Formula & Symmetry & Case & Method & Remark & Result \\
\hline
the reaction NH3* + Cl* → NH2* + HCl* on Al-terminated D023-ZrAl3(110) & - & - & rev-vdW-DF2 & this method missed its lab check & ΔE‡ from the separately adsorbed reactants 1.55 eV \\
C & Fd$\bar{3}$m & magnesium on a lattice site adjacent to arsenic on a lattice site (Mg$_{C}$–As$_{C}$), charge 0, spin 1/2, about C3v symmetry, nucleus: C with 4 C at 1.52 to 1.55 Å, 2.79 Å from the atom with the most spin, mean of 3 alike & DD-PBE0 on HSE06 geometries & - & carbon-13 contact hyperfine coupling 8.70 MHz; ¹³C anisotropic hyperfine parameter b (A∥ = a + 2b) 1.76 MHz; integrated spin magnetization in the atom's Voronoi volume 0.013 electrons \\
NbC & Fm$\bar{3}$m & chlorine interstitial migration, at rest Cl takes a site of C and pushes that atom out, at the highest saddle for diffusion in three dimensions, Cl next to 4 C and 3 Nb & r2SCAN & - & lower vibrational energy ħω of Cl perpendicular to the migration path (host atoms fixed) 57 meV; higher vibrational energy ħω of Cl perpendicular to the migration path (host atoms fixed) 57 meV \\
amorphous In-Ga-Zn oxide (In:Ga:Zn = 1:2:1) & - & H atom (of a hydroxyl; nearest O at 1.003 and 1.59 Å; its O has Ga at 1.99 Å (which has 5 O), Zn at 2.25 Å (4 O), In at 2.28 Å (6 O)) at interstitial H (charge +1; as a hydroxyl; nearest metals Zn at 2.3 Å, In at 2.4 Å, Ga at 2.6 Å, In at 2.6 Å and Ga at 2.8 Å) & HSE06 on r²SCAN geometries & such values missed their lab check, which had only other elements; a learned potential made the glass & C_Q(²H) 0.181 MHz; electric-field-gradient (EFG) asymmetry η 0.04 \\
bare Mo(110) & - & B atom (bonded to 3 H, and to 3 Mo of the surface) of intact adsorbed BH3, coverage 0.89 per nm² & r²SCAN ΔSCF on r²SCAN+rVV10 geometries & its lab check passed, but had no case like this & binding energy of the B 1s photoemission line (zero at the Fermi level, calibrated using one measured line) 188.33 eV \\
monoclinic ZrO$_2$ & P2$_1$/c & nitrogen substituting for oxygen adjacent to lanthanum substituting for zirconium (N$_{O}$–La$_{Zr}$), charge +3, spin 1/2, on the O site with 3 Zr at a mean 2.09 Å, about C1 symmetry, nucleus: La with 6 O at 2.21 to 2.43 Å and 1 N at 3.00 Å, part of the defect, 3.0 Å from the atom with the most spin & HSE06 & - & integrated spin magnetization in the atom's Voronoi volume -0.001 electrons \\
gaseous W(vinyl)Cl5 & - & name: pentachloro(vinyl)tungsten & G0W0@ωB97X-D3(BJ)//ωB97X-D3(BJ) & not checked against measurements & ionization energy of occupied level 1, counted from the highest, degenerate levels grouped 10.4 eV; ionization energy of occupied level 2, counted from the highest, degenerate levels grouped 10.4 eV; ionization energy of occupied level 3, counted from the highest, degenerate levels grouped 11.0 eV; ionization energy of occupied level 4, counted from the highest, degenerate levels grouped 11.0 eV; ionization energy of occupied level 5, counted from the highest, degenerate levels grouped 11.6 eV; ionization energy of occupied level 6, counted from the highest, degenerate levels grouped 11.8 eV \\
non-crystalline In$_2$O$_3$ & - & O atom (bonded to 4 In; 2.50 Å from the defect) at interstitial H (charge -1; as a hydroxyl; nearest metals In at 2.5 Å, In at 2.6 Å, In at 2.6 Å, In at 2.7 Å and In at 3.0 Å) & HSE06 on r²SCAN geometries & such values missed their lab check; a learned potential made the glass; it may ionize in a larger cell; metals trap two of the electrons, and in HSE06 such forms are almost never as stable as charge +1; includes a lasting rearrangement of the glass & electric quadrupole coupling constant C_Q of the O-17 nucleus -2.03 MHz \\
zircon-type HfSiO$_4$ & - & yttrium substituting for hafnium adjacent to aluminum substituting for silicon (Y$_{Hf}$–Al$_{Si}$), charge -1, spin 1/2, about Cs symmetry, nucleus: Al with 4 O at 1.70 to 1.79 Å, part of the defect, 1.79 Å from the atom with the most spin & DD-PBE0 on HSE06 geometries & - & integrated spin magnetization in the atom's Voronoi volume -0.004 electrons \\
hydroxylated wurtzite ZnO(0001), with 5.6 bridging OH per nm² & - & surface Zn atom (bonded to 4 O; 1.3 Å below the adsorbate-free surface's top heavy atom; one of 2 alike) beside the adsorbed product of the step O-ZnEt* + N2O → O-Zn(OEt)* + N2 (earlier: ZnEt2 binds at O-H and loses Et as C2H6), coverage 0.92 per nm² & r²SCAN on r²SCAN+rVV10 geometries & the slab has an unscreened polarization field; the product may have lower forms & atoms-in-molecules (AIM) charge on Zn in the ground state 1.28 e; net Bader charge of the core-ionized zinc atom, core-hole charge included 1.82 e; range of initial-state Zn 2p3/2 core-level shifts among like atoms (max − min) 0.23 eV \\
amorphous SiO2 with 4.1 OH per nm² & - & band of the antisymmetric C-H stretch of CH3 bonded to C (2 modes per cell) at the reacting site before the step O-H* + O-Si(nPr)Cl2* → (O)2Si(nPr)Cl* + HCl (earlier: Si(nPr)Cl3 binds at O-H and loses Cl as HCl), 1.5 nm² cell & PBEsol & one small patch, and a learned potential made the glass & mean internuclear distance r of the bonds taking part in the stretch 1.103 Å \\
bare alpha-Al$_2$O$_3$ (1$\bar{1}$02) & - & surface Al atom (bonded to 5 O, and to O of the adsorbate; 0.2 Å below the adsorbate-free surface's top heavy atom) beside intact adsorbed MeOH, coverage 0.82 per nm² & HSE06 ΔSCF on r²SCAN+rVV10 geometries & its calibration, in a metal, may not carry over & Al 2p3/2 binding energy (referenced to the vacuum level of the adsorbate-free surface, calibrated to one measured line) 79.19 eV \\